r²SCAN run on ZnPb₃Te₄ (zinc lead telluride) [P4̄3m] (remark: doubtful: the cell and its end members may not have kept one structure) finished: energy of mixing from ZnTe and PbTe in the F-43m structure = 49.13 meV/atom